Sr$_{2}$FePdO$_{6}$ (space group I4/m, No. 87); r²SCAN; density ρ: 6.13 g/cm3; formation energy with respect to competing phases: 39 meV/atom; cohesive energy: 4.86 eV per atom; electronic density of states at the Fermi level N(E$_{F}$): 0.18 per eV per atom
Li$_{3}$Fe$_{2}$CrO$_{6}$ (space group C2/m, No. 12); r²SCAN; density ρ: 4.35 g/cm3; cohesive energy: 4.94 eV per atom
CdInF$_{5}$ (space group C2/c, No. 15); r²SCAN; density ρ: 4.87 g/cm3; formation energy with respect to competing phases: 49 meV/atom; cohesive energy: 3.72 eV per atom
Sc$_{4}$ZrN$_{5}$ (space group I4/mmm, No. 139); r²SCAN; density ρ: 4.93 g/cm3; formation energy with respect to competing phases: 8 meV/atom; cohesive energy: 6.74 eV per atom; electronic density of states at the Fermi level N(E$_{F}$): 0.13 per eV per atom